Computed values

HSE06 predicts that Ca1 La2 Te2 in P4/mbm has a calculated band-gap energy of 0.00 eV.
r2SCAN predicts that Cr1 Nb1 Ru1 V1 in P4mm has a 400–700 nm absorption cross section per volume of a sphere in water in the small-particle limit of 7.8 μm²/μm³ and a 700–1350 nm absorption cross section per volume of a sphere in water in the small-particle limit of 3.5 μm²/μm³.